DFT results

WC run on Cd2Fe3Si (#166), under biaxial strain of +2.4% in the (0001) plane finished: net magnetic moment = 1.05 μB per atom